Calculated properties

Within a learned potential, stannite-type Cu$_2$GeMnSe$_4$ (pair: Cu Mn) is found to have a ΔE of the lowest-energy other atomic arrangement vs. the reference crystal by machine-learning force field (minimal cells, or any cell if clearly more stable than the reference, MLFF-relaxed and not DFT-relaxed) of 6 meV atom⁻¹.